At the r²SCAN level, an Y dopant on a Ce site (YCe) in cubic cerium(IV) oxide shows a nearest-neighbour Y–O distance, charge state +2 of 2.20 Å and an Y off-site displacement, q = +2 of 0.36 Å. At the HSE level, an Y dopant on a Ti site (YTi) in anatase titanium(IV) oxide (remark: this charge state isn't settled) shows a nearest-neighbour Y–O distance, charge state -1 of 2.12 Å and an Y off-site displacement, q = -1 of 0.00 Å. At the HSE level, an Y dopant on a Hf site (YHf) in ordered Hf0.5Zr0.5O2 (space group Cmmm) shows a nearest-neighbour Y–O distance, charge state +1 of 2.10 Å, an Y off-site displacement, q = +1 of 0.41 Å, a nearest-neighbour Y–O distance, charge state 0 of 2.16 Å, an Y off-site displacement, q = 0 of 0.14 Å, a nearest-neighbour Y–O distance, charge state -1 of 2.20 Å and an Y off-site displacement, q = -1 of 0.01 Å. At the r²SCAN level, an Y dopant on a Hf site (YHf) in hafnon (hafnium(IV) silicate) shows a nearest-neighbour Y–O distance, charge state 0 of 2.15 Å, an Y off-site displacement, q = 0 of 0.09 Å, a nearest-neighbour Y–O distance, charge state -1 of 2.22 Å and an Y off-site displacement, q = -1 of 0.00 Å.